DFT results

Q: What does r2SCAN+rVV10 with PBEsol's Born charges and ε∞ give for rutile TiO2 with 1 La for Ti and 1 Cl for O in 8 formula units (lowest arrangement found, stress-free, space group Imm2, the ideal rutile cell's axes a ≤ b, single domain at 0 K and fixed strain) (remark: this method missed its lab check; the cell is polar, so this may be a frozen ferroelectric's response; undoped rutile TiO2 comes out much too soft)?
A: The lowest principal static permittivity is 16.2, the middle principal static permittivity is 37.3 and the highest principal static permittivity is 86.1.

Task: estimate the r²SCAN result for a vacant N site near the interface of SiO2 on both polar faces of Al0.25Ga0.75N (1.3 Å into the Al0.25Ga0.75N from interface 1, the metal face, (0001), of Al0.25Ga0.75N against SiO2, total charge +1, reaction: the N vacancy + H2 → 2 H on its cations) (remark: one path at one site in one model; only H's modes are counted; not checked against measurements).
Answer: zero-point correction to the forward barrier (with hydrogen) -0.006 eV, zero-point correction to the forward barrier (with deuterium) -0.004 eV, zero-point correction to the reverse barrier (with hydrogen) -0.012 eV, zero-point correction to the reverse barrier (with deuterium) -0.008 eV, zero-point correction to the reaction energy (with hydrogen) 0.006 eV and zero-point correction to the reaction energy (with deuterium) 0.004 eV